| Formula | Symmetry | Theory | Result |
|---|---|---|---|
| Zr4AuGe | P4/mcc | r²SCAN | mean Bader charge (Zr) 0.85 e; mean Bader charge (Au) -1.75 e; mean Bader charge (Ge) -1.66 e |
| LaGaSb2 (lanthanum gallium antimonide) | C2221, orthorhombic | r2SCAN+rVV10 | reflectance (450 nm) 49 %; reflectance (550 nm) 48 %; reflectance (633 nm) 47 %; reflectance (650 nm) 48 % |
| V2Si2O7 | Fd-3m, cubic | HSE | calculated least direct gap 3.64 eV |
| CsAgCu2S2 (cesium silver copper sulfide) | C2/m, monoclinic | r2SCAN+rVV10 | field gradient Vzz (Cu) -8.81 ×10²¹ V/m²; field gradient's asymmetry (Cu) 0.03; quadrupole coupling size (Cu) 46.8 MHz; highest NQR line (Cu) 23.4 MHz; field gradient Vzz (S) 3.74 ×10²¹ V/m²; field gradient's asymmetry (S) 0.22 |